Calculated properties

tetragonal Nb2CrPd9 [P4/mmm] was studied in DFT (r2SCAN), where its mean Bader basin volume (Nb) equals 12.7 Å³, its mean Bader basin volume (Cr) equals 11.5 Å³ and its mean Bader basin volume (Pd) equals 16.2 Å³.
Within DFT (r2SCAN), tetragonal La2CuGa7 [P4mm] is found to have a mean Bader basin volume (La) of 22.9 Å³, a mean Bader basin volume (Cu) of 16.6 Å³ and a mean Bader basin volume (Ga) of 19.2 Å³.
tetragonal Ni5SnS [P4/mmm] was studied in DFT (r2SCAN), where its mean Bader basin volume (Ni) equals 11.4 Å³, its mean Bader basin volume (Sn) equals 15.1 Å³ and its mean Bader basin volume (S) equals 13.5 Å³.
monoclinic NaTl2InI4 [P2/m] was studied in r²SCAN+rVV10, where its mean Bader basin volume (Na) equals 10.9 Å³, its mean Bader basin volume (Tl) equals 33.7 Å³, its mean Bader basin volume (In) equals 30.9 Å³ and its mean Bader basin volume (I) equals 51.8 Å³.
Within DFT (r2SCAN), monoclinic IrPdGe2 [P2_1/m] is found to have a mean Bader basin volume (Ir) of 18.7 Å³, a mean Bader basin volume (Pd) of 17.0 Å³ and a mean Bader basin volume (Ge) of 14.0 Å³.
Within r²SCAN+rVV10, monoclinic C15H18BrNO3 [P2_1] is found to have a mean Bader basin volume (C) of 9.1 Å³, a mean Bader basin volume (H) of 6.4 Å³, a mean Bader basin volume (O) of 15.8 Å³, a mean Bader basin volume (N) of 6.7 Å³ and a mean Bader basin volume (Br) of 37.3 Å³.
monoclinic CsBiGeTe3 [P2_1/m] was studied in r²SCAN+rVV10, where its mean Bader basin volume (Cs) equals 39.2 Å³, its mean Bader basin volume (Bi) equals 25.6 Å³, its mean Bader basin volume (Ge) equals 22.2 Å³ and its mean Bader basin volume (Te) equals 45.8 Å³.
Within DFT (r2SCAN), Ta5Nb4Pd2 [C2/m] is found to have a mean Bader basin volume (Ta) of 17.2 Å³, a mean Bader basin volume (Nb) of 16.7 Å³ and a mean Bader basin volume (Pd) of 19.7 Å³.
Within DFT (r2SCAN), hexagonal LaPd2In3 [P6/mmm] is found to have a mean Bader basin volume (La) of 24.4 Å³, a mean Bader basin volume (Pd) of 21.4 Å³ and a mean Bader basin volume (In) of 21.9 Å³.
C24H32Lu2O22 [P-1] was studied in r²SCAN+rVV10, where its mean Bader basin volume (Lu) equals 11.4 Å³, its mean Bader basin volume (H) equals 3.3 Å³, its mean Bader basin volume (C) equals 9.6 Å³ and its mean Bader basin volume (O) equals 16.3 Å³.
Within DFT (r2SCAN), tetragonal Hf2PtAg3 [P4mm] is found to have a mean Bader basin volume (Hf) of 13.9 Å³, a mean Bader basin volume (Pt) of 22.3 Å³ and a mean Bader basin volume (Ag) of 19.4 Å³.
Within DFT (r2SCAN), orthorhombic LiSrCeS3 [Pnma] is found to have a mean Bader basin volume (Li) of 3.2 Å³, a mean Bader basin volume (Sr) of 18.9 Å³, a mean Bader basin volume (Ce) of 20.3 Å³ and a mean Bader basin volume (S) of 30.9 Å³.
orthorhombic SrAgGa3 [Cmcm] was studied in DFT (r2SCAN), where its mean Bader basin volume (Sr) equals 19.4 Å³, its mean Bader basin volume (Ag) equals 24.1 Å³ and its mean Bader basin volume (Ga) equals 21.0 Å³.
Hf2NbTe2 [I4/mmm] was studied in r²SCAN+rVV10, where its mean Bader basin volume (Hf) equals 16.9 Å³, its mean Bader basin volume (Nb) equals 20.2 Å³ and its mean Bader basin volume (Te) equals 33.0 Å³.
cubic MnFeCoSi [F-43m] was studied in DFT (r2SCAN), where its mean Bader basin volume (Mn) equals 10.5 Å³, its mean Bader basin volume (Fe) equals 10.4 Å³, its mean Bader basin volume (Co) equals 11.3 Å³ and its mean Bader basin volume (Si) equals 12.8 Å³.
monoclinic NaMnSn2Cl8 [P2/m] was studied in r²SCAN+U+rVV10, where its mean Bader basin volume (Na) equals 9.2 Å³, its mean Bader basin volume (Mn) equals 11.1 Å³, its mean Bader basin volume (Sn) equals 19.6 Å³ and its mean Bader basin volume (Cl) equals 31.5 Å³.
Within r²SCAN+rVV10, monoclinic Th6Si2PTe3 [C2/m] is found to have a mean Bader basin volume (Th) of 24.9 Å³, a mean Bader basin volume (Si) of 29.4 Å³, a mean Bader basin volume (P) of 27.6 Å³ and a mean Bader basin volume (Te) of 37.8 Å³.
Within DFT (r2SCAN), orthorhombic Ca3Si5 [Fdd2] is found to have a mean Bader basin volume (Ca) of 14.3 Å³ and a mean Bader basin volume (Si) of 27.3 Å³.
CeSeS [Immm] was studied in DFT (r2SCAN), where its mean Bader basin volume (Ce) equals 19.5 Å³, its mean Bader basin volume (Se) equals 28.9 Å³ and its mean Bader basin volume (S) equals 27.1 Å³.
Pd2Pt3Zn [Fddd] was studied in DFT (r2SCAN), where its mean Bader basin volume (Pd) equals 14.6 Å³, its mean Bader basin volume (Pt) equals 16.4 Å³ and its mean Bader basin volume (Zn) equals 10.5 Å³.
Ba2MgAu [Amm2] was studied in DFT (r2SCAN), where its mean Bader basin volume (Ba) equals 36.9 Å³, its mean Bader basin volume (Mg) equals 29.6 Å³ and its mean Bader basin volume (Au) equals 50.8 Å³.
tetragonal CaCoRhB2 [I-4m2] was studied in DFT (r2SCAN), where its mean Bader basin volume (Ca) equals 13.2 Å³, its mean Bader basin volume (Co) equals 12.6 Å³, its mean Bader basin volume (Rh) equals 17.5 Å³ and its mean Bader basin volume (B) equals 12.2 Å³.
Within DFT (r2SCAN), orthorhombic La2GaSi [Amm2] is found to have a mean Bader basin volume (La) of 26.3 Å³, a mean Bader basin volume (Ga) of 26.6 Å³ and a mean Bader basin volume (Si) of 29.2 Å³.
Within r²SCAN+rVV10, orthorhombic Ba2PdPaS5 [Cmc2_1] is found to have a mean Bader basin volume (Ba) of 25.7 Å³, a mean Bader basin volume (Pd) of 19.7 Å³, a mean Bader basin volume (Pa) of 18.8 Å³ and a mean Bader basin volume (S) of 27.9 Å³.